Formula  System  Method  Remark  Result
clean (100)-oriented TiN surface  reaction [C6H6N]* + Mo(C6H6)2 → [C6H6N]Mo(C6H6)* + C6H6 at a full inhibitor layer of aniline (bound by aniline → C6H6N* + ½ H2; 4.5 per nm²), less one molecule per cell,, 1.78 nm² cell  r2SCAN+rVV10  an unconfirmed saddle; other bonds change too  Bader net atomic charge of the reacting N at the saddle point -1.24 e; Bader net atomic charge of the reacting Mo at the saddle point 1.33 e
a-Si$_{3}$N$_{4}$ with an areal density of 4.3 per nm² for NH$_{2}$ and 4.3 per nm² for NH  reaction N-H* + Mo(MeCp)(CO)2(NO) → N-Mo(CO)2(NO)* + MeCpH (Mo(MeCp)(CO)2(NO) = dicarbonyl(methylcyclopentadienyl)(nitrosyl)molybdenum) at a full inhibitor layer of acetic acid (bound by AcOH + NH2* → C2H3O2* + NH3; 4.3 per nm²), 1.16 nm² cell  r2SCAN+rVV10  one patch of a glass that a learned potential made; the slab has a lower form  Bader net atomic charge of the reacting N at the saddle point -2.10 e; Bader net atomic charge of the reacting H at the saddle point 0.36 e; Bader net atomic charge of the reacting Mo at the saddle point 1.77 e; Bader net atomic charge of the reacting C at the saddle point -0.20 e